Calculated properties

| crystal | case | method | remark | activation barrier relative to the adsorbed reactant [eV] | reverse activation energy relative to the separately adsorbed products [eV] | transition-state energy relative to the gas-phase reactant [eV] | coverage-induced shift of the transition-state energy from its clean-surface value, both relative to the gas phase [eV] |
|---|---|---|---|---|---|---|---|
| reaction HCl* → Cl* + H* on Al/Ni-terminated NiAl(110) precovered with 8.5 Cl per nm² | 0.94 nm² surface supercell | optB88-vdW//rev-vdW-DF2 | the same calculation in rev-vdW-DF2 missed its lab check on clean surfaces' barriers; the barrier may be too high, as the path starts above the reactants' lowest state | 1.11 | 0.92 | 0.92 | 1.00 |